Rh4Sb4SeS3 (R3), +3% biaxial strain in the (0001) plane by HSE06 → calculated bandgap 1.2 eV
NiPtCo6 (P4/nmm) by PBEsol → calculated bandgap 0.0 eV
Pu3Al (#99), +3.6% biaxial strain in the (001) plane by r2SCAN → calculated bandgap 0.0 eV
tetragonal thallium indium ditelluride (#140) by LDA → calculated bandgap 0.5 eV [experimental value: band gap = 0.86 eV (indirect)]